## NiPt(001) surface (space group P4/mmm), slab: large
r2SCAN meta-GGA results
r²SCAN adsorption energy of H₂O: -0.41 eV

## Pt₅Ag₁₀Sn(0001) surface (space group R-3m), slab: large
r2SCAN meta-GGA results
r²SCAN adsorption energy of H₂O: -0.45 eV
r²SCAN adsorption energy of NH₃: -0.77 eV
E_ads(H₂O) − E_ads(NH₃) (r2SCAN): 0.32 eV